First-principles data

DFT-PBE predicts that NiCdCuAl in F4̄3m, No. 216 has a N(E) within ~0.2 eV of E_F of 0.396 states/eV per atom and a ⟨v_F⟩ of 8.321 10⁵ m/s. DFT (r2SCAN) gives HfWCSi in R3m, No. 160 ((0001) biaxial strain, ε_∥ = +1.6%, ε_⊥ = 0) a N(E) within ~0.2 eV of E_F of 0.214 states/eV per atom, a ⟨v_F⟩ of 3.587 10⁵ m/s, a strain-induced change in total energy of 9.322 meV/atom and a mean biaxial stress (tension positive) of 6.542 GPa. DFT (r2SCAN) predicts that dhcp Al in P63/mmc has a N(E) within ~0.2 eV of E_F of 0.371 states/eV per atom. MS2 predicts that Ti₃ScN in Pm3̄m, No. 221 (1.5 GPa) has a N(E) within ~0.2 eV of E_F of 1.097 states/eV per atom. DFT-PBE predicts that ordered Ga₀.₅In₀.₅As₀.₂₅Sb₀.₇₅ in Pm, No. 6 has a N(E) within ~0.2 eV of E_F of 0.067 states/eV per atom. AM05 predicts that Hf₄C₃N in R3̄m, No. 166 (-0.5% isotropic strain within the (0001) plane) has a N(E) within ~0.2 eV of E_F of 0.152 states/eV per atom. DFT-PBEsol predicts that ordered Ga₀.₇₅Al₀.₂₅ in I4/mmm, No. 139 has a N(E) within ~0.2 eV of E_F of 0.416 states/eV per atom and a ⟨v_F⟩ of 14.10 10⁵ m/s. rev-vdW-DF2 gives CrBC in R-3m a N(E) within ~0.2 eV of E_F of 0.688 states/eV per atom. optB86b-vdW predicts that VSi₂ in I4/mmm, No. 139 has a N(E) within ~0.2 eV of E_F of 0.406 states/eV per atom and a ⟨v_F⟩ of 5.012 10⁵ m/s. DFT-PBEsol predicts that Ta₂MoN₃ in P6̄, No. 174 has a N(E) within ~0.2 eV of E_F of 0.418 states/eV per atom. DFT (LDA) predicts that Ti2TaHfSi4 in Pmmm has a N(E) within ~0.2 eV of E_F of 0.549 states/eV per atom. DFT-PBEsol gives TiIrNi₂Si₄ in Pm, No. 6 a N(E) within ~0.2 eV of E_F of 0.302 states/eV per atom.